Computed values

Compound & Symmetry & Case & Theory & Remark & Result \\
\hline
CoIr$_2$Zr & No. 123 & - & WC & doubtful: the average over energy may be far from the value at the Fermi level itself, and can even change the other way & mean density of states in a window of roughly ±0.2 eV centred on E$_F$ 0.950 states/eV per atom \\
In$_2$GaPBi$_2$ & No. 119 & [001], [110] shear strain component = +3.6% & SCAN & - & mean density of states in a window of roughly ±0.2 eV centred on E$_F$ 0.081 states/eV per atom \\
SbTe$_2$ & No. 12 & - & r2SCAN meta-GGA & - & mean density of states in a window of roughly ±0.2 eV centred on E$_F$ 0.441 states/eV per atom \\
CuTiHf & No. 65 & - & optB88-vdW & - & mean density of states in a window of roughly ±0.2 eV centred on E$_F$ 0.616 states/eV per atom \\
Au$_8$Ni & No. 139 & +1% [100] uniaxial strain & BEEF-vdW & - & mean density of states in a window of roughly ±0.2 eV centred on E$_F$ 0.382 states/eV per atom \\
VNbTaN$_3$ & No. 156 & - & rev-vdW-DF2 & - & mean density of states in a window of roughly ±0.2 eV centred on E$_F$ 0.134 states/eV per atom \\
Zr$_3$Te$_2$ & No. 139 & - & r2SCAN+rVV10 & - & mean density of states in a window of roughly ±0.2 eV centred on E$_F$ 0.420 states/eV per atom \\
IrB & No. 63 & (010) plane strained biaxially by +1.5% & DFT (PBEsol) & - & mean density of states in a window of roughly ±0.2 eV centred on E$_F$ 0.112 states/eV per atom; E$_{strained}$ − E$_{unstrained}$ 8.823 meV per atom; average in-plane normal stress (+ tensile, − compressive) 8.331 GPa \\
SrMnAgP & P4/nmm & - & DFT (PBEsol) & - & mean density of states in a window of roughly ±0.2 eV centred on E$_F$ 0.518 states/eV per atom; spin polarisation near the Fermi level -9.70 %; arithmetic mean of the Voigt and Reuss shear moduli 27.28 GPa; aggregate Young's modulus Y (VRH) 72.57 GPa; elastic stiffness coefficient c$_{11}$ 129.8 GPa; elastic stiffness coefficient c$_{12}$ 81.26 GPa \\
TaAu6Sb & P4/mmm & on the lattice of TaPd6Sb & TM & - & mean density of states in a window of roughly ±0.2 eV centred on E$_F$ 0.624 states/eV per atom \\
Sc$_4$SbS$_3$ & No. 139 & with the lattice vectors of Sc$_4$AsS$_3$ & SOGGA & - & mean density of states in a window of roughly ±0.2 eV centred on E$_F$ 0.456 states/eV per atom \\
Cr$_4$Mo$_2$V$_3$ & No. 164 & [1$\bar{1}$00], [11$\bar{2}$0] shear strain component = +4.5% & r2SCAN meta-GGA & - & mean density of states in a window of roughly ±0.2 eV centred on E$_F$ 0.552 states/eV per atom; E$_{strained}$ − E$_{unstrained}$ 7.204 meV per atom; shear stress 4.052 GPa \\